DFT results

| Compound | System | Theory | Remark | Result |
|---|---|---|---|---|
| aqueous cleavage of the Si-N bond of Si(NH2)2-NH in the ring Si(NH2)2NH(SiH2NH)2 (a cluster model of silicon nitride) by HF with H3O⁺ | 3 further explicit waters, etchant at 1 mol/L, its parts already together, associative path | ωB97M-V/C-PCM//B3LYP-D4 | this method missed its lab check; the change with temperature is unreliable; probably overstates the barrier, as another protonated group would leave first; another path, with a much lower barrier, may be taken instead; ωB97M-V's Si-N barriers are far below those from measured etch rates | log10 of the Eyring rate per bond in s⁻¹ (80 °C, 1 mol/L of preassociated etchant) 7.9 |
| amorphous Al<sub>2</sub>O<sub>3</sub> with 7.2 OH/nm² | reaction C4H4N* + H* → pyrrole at a full inhibitor layer of pyrrole (bound by pyrrole + OH* → C4H4N* + H2O; 2.7 per nm²), 1.11 nm² cell | r2SCAN+rVV10 | this method missed its lab check on layers' densities and losses; one patch of a glass that a learned potential made; the slab has a lower form | activation barrier 0.62 eV; reaction energy (to the adsorbed products) -0.09 eV; reaction energy (to the separated products) 0.53 eV; desorption energy of the gaseous product 0.62 eV |